r2SCAN+rVV10 run on an SnS-type monolayer of PbGeSSe (Ge and Se above, Pb and S below), in a form with the polar displacement along the diagonal, on its own relaxed lattice (remark: not checked against measurements) finished: energy difference ΔE relative to the polar phase = 19.87 meV per 4-atom cell
r2SCAN meta-GGA run on SnS-type SnGeSeTe monolayer with an upper Ge–Te sublayer and a lower Sn–Se sublayer, polar shift rotated to zigzag, polar-phase lattice parameters (remark: not checked against measurements) finished: energy difference ΔE relative to the polar phase = 157.74 meV per 4-atom cell
r2SCAN+rVV10 run on SnS-type SiGeSeTe monolayer with an upper Si–Se sublayer and a lower Ge–Te sublayer, in a form with the cell's two metals shifted opposite ways, on the polar form's lattice (remark: not checked against measurements; the gap closes away from the polar form, so it's sensitive to the k-mesh) finished: energy difference ΔE relative to the polar phase = 239.98 meV per 4-atom cell
DFT (PBEsol) run on 1L-GeS in the SnS-type phase, at +2% strain along the armchair axis with the other axis held, in a form that is relaxed from a start with the two planes slid opposite ways, and the metals close together between the chalcogens, on the polar form's lattice (remark: not checked against measurements) finished: energy difference ΔE relative to the polar phase = 40.22 meV per 4-atom cell